Q: What does PET-OMAD-S (machine-learned potential) give for Cs₂Sn₂Cl₃Br₃ in Pmm2?
A: The volume is 35.8 Å³/atom.

Q: What does MACE-MPA-0 (machine-learned potential) give for Sc₂HfO₅ in Cmc2₁ (uniaxial strain ∥ [100]: -2.4%)?
A: The volume is 13.6 Å³/atom.